First-principles data

crystal  space group  system  functional  remark  result
CdI2-type SiS2  -  -  r²SCAN+D3(BJ)  -  calculated minimum direct band gap 2.347 eV
LiSb3O4Br2  Amm2  +2% biaxial strain in the (100) plane  r²SCAN+D4+SOC  -  reciprocal of the direction-averaged inverse hole effective mass 0.957 m_0; E_strained − E_unstrained 5.624 meV atom⁻¹; mean in-plane normal stress in the tension-positive convention 2.471 GPa
Mn3Co4Pb  P4/mmm  -  PBEsol  -  calculated energy band gap 0.00 eV
Hf2Ni21C6  Fm-3m  -  PBE  -  magnetic moment per atom 0.00 μ_B/atom
AlFe3Mn2S8  No. 166  -  HSE06  -  magnetic moment per atom 0.36 μ_B/atom
MnLaNP  No. 129  +3% biaxial strain in the (001) plane, other dimensions held  r2SCAN  -  DOS near EF (about ±0.2 eV) 0.158 states/eV per atom; DOS spin polarization near EF 25.09 %; maximum spin magnetic moment on a single atom 2.034 μB
ZnPt4Co  No. 123  -  PET-OMat-S (machine-learned potential)  -  V/N 14.6 Å³ per atom
TiS2O6  P-3m1  -  r²SCAN+D3(BJ)  doubtful: two programs disagree under rev-vdW-DF2  cell length c 5.256 Å